the (110) surface of rock salt (Fm-3m) GaN, with water at a chemical potential of -1.0 eV from a free molecule's energy at 0 K, lowest termination found by r²SCAN+rVV10 (remark: not checked against measurements) -> water coverage 9.9 H2O per nm²